1. amorphous HfO2 with 6.7 OH per nm², reaction O-H* + HfCp(NMe2)3 → O-Hf(C5H5)(NMe2)2* + HNMe2 (HfCp(NMe2)3 = (cyclopentadienyl)tris(dimethylamido)hafnium) at a full inhibitor layer of 3-hexyne (bound by hexyne + H* → C6H11*; 2.5 per nm²), less one molecule per cell,, 1.19 nm² cell: HSE06-D3(BJ)//r²SCAN+rVV10 (remark: not checked against measurements; a spectator ligand has slipped on or left its metal; one patch of a glass that a learned potential made) ΔE, separated reactants → adsorbed products -1.07 eV
2. amorphous SiN:H containing 20 at.% hydrogen (modeled as Si$_{44}$N$_{62}$H$_{26}$), reaction Si-H + HF → Si-F + H2 of one molecule with one Si-H bond, at one 1.47 Å bond picked as typical, with the attacked Si bonded to H at 1.47, N at 1.72, N at 1.75 and N at 1.85 Å, and the leaving H to 1 Si: rev-vdW-DF2 on r²SCAN+rVV10 geometries (remark: the same calculation in r2SCAN+rVV10 missed its lab check on reaction energies; the glass is a bond-switching model) ΔE$_{r}$ (free gas + empty glass → reacted glass + free gaseous byproduct, < 0 if favorable) -1.26 eV
3. the reaction Si(CH3)(OC(CF3)(CHC(CF3)(O)))* → SiOC(CF3)(CHC(CF3)(O))* + CH3* on Cu(111): optB88-vdW//rev-vdW-DF2 (remark: not checked against measurements) Δ$_{r}$E for separately adsorbed species 1.32 eV
4. the reaction CH3NH2* → CH3NH* + H* on Ir(111): RPBE//rev-vdW-DF2 (remark: not checked against measurements) Δ$_{r}$E for separately adsorbed species 0.44 eV
5. the reaction SiF2N(CH3)2* → SiFN(CH3)2* + F* on Si-terminated CoSi2(111): r²SCAN+rVV10//rev-vdW-DF2 (remark: not checked against measurements) Δ$_{r}$E for separately adsorbed species 0.84 eV
6. scission of SiCl$_{2}$I* into SiClI* and Cl* on Si-terminated MnP-type RhSi(011) (cell axes ordered b < a < c): r²SCAN+rVV10//rev-vdW-DF2 (remark: not checked against measurements) Δ$_{r}$E for separately adsorbed species -0.67 eV
7. Ta$_{3}$N$_{5}$ (amorphous), reaction Ta-N + H2O → Ta-OH + H-N of one molecule with one Ta-N bond, at one 2.06 Å bond picked for a low transition state, with the attacked Ta bonded to 6 N, and the leaving N to 3 Ta at angles of 103° and 119° to the bond: r²SCAN on r²SCAN+rVV10 geometries (remark: the same calculation in r2SCAN+rVV10 missed its lab check on reaction energies; a learned potential made the glass; other bonds change too; the search is unsure in glasses with a metal; the attacked bond doesn't fully break) ΔE$_{rxn}$ (vs. free molecule + empty glass, negative = favourable) -0.58 eV
8. reaction Ti(N(CH$_{3}$)$_{2}$)* → Ti* + N(CH$_{3}$)$_{2}$* on N/Ti-terminated TiN(100): r²SCAN+rVV10//rev-vdW-DF2 (remark: this method puts whole depositions too far uphill) Δ$_{r}$E for separately adsorbed species 1.45 eV
9. reaction Al(N(CH3)2)2(Cp)* → Al(N(CH3)2)2* + (Cp)* on Al-terminated Al3Ta(110): RPBE//rev-vdW-DF2 (remark: this method puts whole depositions too far uphill) Δ$_{r}$E for separately adsorbed species -0.36 eV
10. AlN(0001), with NH2 on three in four of the top Al atoms and NH3 on the rest, reaction N-H* + SiMe2(NMe2)2 → N-SiMe2(NMe2)* + HNMe2 (SiMe2(NMe2)2 = bis(dimethylamino)dimethylsilane), 1.00 nm² cell: ωB97M-V//r²SCAN+rVV10 (remark: not checked against measurements; includes a surface proton's move; the polar slab has an unscreened field) ΔE, separated reactants → adsorbed products 0.27 eV, overall reaction energy, separated reactants to separated products 0.80 eV, gaseous product desorption energy 0.53 eV
11. amorphous Al$_{2}$O$_{3}$ surface with an OH density of 7.2 nm⁻², reaction [CH3O3S]* + MoCl5 → Cl* + [CH3O3S]MoCl4 at a full inhibitor layer of methanesulfonic acid (bound by MeSO3H + OH* → CH3SO3* + H2O; 3.6 per nm²), 1.11 nm² cell: rev-vdW-DF2//r²SCAN+rVV10 (remark: not checked against measurements; one patch of a glass that a learned potential made; the slab has a lower form) overall reaction energy, separated reactants to separated products 0.71 eV
12. phosphorus-doped oxide (PSG) with 1 P per 8 Si (Si$_{32}$P$_{4}$O$_{74}$ cell), reaction Si-O + HCl → Si-Cl + H-O of one molecule with one Si-O bond, at one 1.63 Å bond picked for a low transition state, with the attacked Si bonded to 4 O, and the leaving O to 2 Si at an angle of 137° to the bond: r²SCAN on r²SCAN+rVV10 geometries (remark: the same calculation in r2SCAN+rVV10 missed its lab check on reaction energies; the glass is a bond-switching model) ΔE$_{rxn}$ (vs. free molecule + empty glass, negative = favourable) 0.72 eV
13. formation of C5H5* and SiI$_{3}$* from cyclo[CH(SiI$_{3}$)CHCHCHCH]* on silicon-terminated TiSi(210) (axis convention b < c < a): rev-vdW-DF2 (remark: not checked against measurements; an adsorbate has partly split) Δ$_{r}$E for separately adsorbed species -1.27 eV
14. clean ruthenium (0001) surface, reaction Hf(NMe2)4 → Hf(NMe2)3* + NMe2* (Hf(NMe2)4 = tetrakis(dimethylamido)hafnium) at a full inhibitor layer of hexamethyldisilazane (bound by SiMe3(NHSiMe3) → Si2C6H18N* + ½ H2; 1.9 per nm²), 1.57 nm² cell: optB88-vdW//r²SCAN+rVV10 (remark: not checked against measurements; the inhibitors move aside, over an unknown barrier) ΔE, separated reactants → adsorbed products 0.05 eV
15. cyclo[C(CHCH)CCCHCHCH]* → cyclo[C(CHC)CCCHCHCH]* + H* on Mo(321): RPBE//rev-vdW-DF2 (remark: not checked against measurements) Δ$_{r}$E for separately adsorbed species -0.54 eV
16. C$_{2}$H$_{4}$(ads) → 2 CH$_{2}$(ads) on Al$_{3}$Sc(111) with Al/Sc termination: rev-vdW-DF2 (remark: not checked against measurements) Δ$_{r}$E for separately adsorbed species -0.57 eV
17. H* + RuO(OH)* → H$_{2}$O* + RuO* on Ru/Si-terminated CsCl-type RuSi(110): RPBE//rev-vdW-DF2 (remark: this method puts whole depositions too far uphill) Δ$_{r}$E for separately adsorbed species 0.13 eV
18. *AlH(CH$_{3}$)$_{2}$ → *Al(CH$_{3}$)$_{2}$ + *H on the Al/Ni-terminated NiAl(110) facet: RPBE//rev-vdW-DF2 (remark: this method puts whole depositions too far uphill) Δ$_{r}$E for separately adsorbed species -0.11 eV
19. Si$_{3}$N$_{4}$ (amorphous), reaction Si-N + NH3 → Si-NH2 + H-N of one molecule with one Si-N bond, at one 1.74 Å bond picked as typical, with the attacked Si bonded to 4 N, and the leaving N to 3 Si at angles of 118° and 124° to the bond: r²SCAN on r²SCAN+rVV10 geometries (remark: the same calculation in r2SCAN+rVV10 missed its lab check on reaction energies; a learned potential made the glass; other bonds change too; the attacked bond doesn't fully break) ΔE$_{rxn}$ (vs. free molecule + empty glass, negative = favourable) 2.80 eV
20. hydroxylated monoclinic ZrO2(-111), with 4.5 bridging OH per nm², reaction [C6H6N]* + Hf(NMe2)4 → NMe2* + [C6H6N]Hf(NMe2)3* (Hf(NMe2)4 = tetrakis(dimethylamido)hafnium) at a full inhibitor layer of aniline (bound by aniline + OH* → C6H6N* + H2O; 2.3 per nm²), 1.33 nm² cell: optB88-vdW//r²SCAN+rVV10 (remark: not checked against measurements; in the adsorbed product the ligand only bridges to the surface) ΔE, separated reactants → adsorbed products -0.86 eV
21. Ta(NH)F$_{2}$* → Ta(HF)NF* on the N-terminated ε-TaN(10$\bar{1}$1) surface: RPBE//rev-vdW-DF2 (remark: this method puts whole depositions too far uphill) Δ$_{r}$E for separately adsorbed species 1.73 eV
22. clean (110) surface of niobium, etch step HBr(g) → Br (on 4 Nb) + H (on 3 Nb) (HBr breaking its H-Br bond), 1.23 nm² cell: rev-vdW-DF2//r²SCAN+rVV10 (remark: not checked against measurements) product energy with respect to the separated reactants -3.63 eV
23. amorphous SiO$_{2}$ surface with an OH density of 4.1 nm⁻², reaction [C2H3O2]* + Ru(EtCp)(NC4H4) → EtCp* + [C2H3O2]Ru(NC4H4) (Ru(EtCp)(NC4H4) = (ethylcyclopentadienyl)(pyrrolyl)ruthenium) at a full inhibitor layer of acetic acid (bound by AcOH + OH* → C2H3O2* + H2O; 3.4 per nm²), less one molecule per cell,, 1.45 nm² cell: ωB97M-V//r²SCAN+rVV10 (remark: not checked against measurements; one patch of a glass that a learned potential made; the slab has a lower form) ΔE, separated reactants → adsorbed products 1.52 eV, overall reaction energy, separated reactants to separated products 3.02 eV
24. *CH$_{3}$OH → *CH$_{3}$ + *OH on the Al-terminated (110) facet of Al$_{3}$Ti: optB88-vdW//rev-vdW-DF2 (remark: not checked against measurements) Δ$_{r}$E for separately adsorbed species -1.34 eV